Computed values

DD-RSH-CAM gives a Si substitutional on Ga (Si_Ga) in ordered Ga₀.₅Al₀.₅Sb (#115) (ordered phase of the alloy) a shortest Si–Sb separation, defect charge +1 of 2.60 angstrom and a Si off-site displacement, q = +1 of 0.01 angstrom.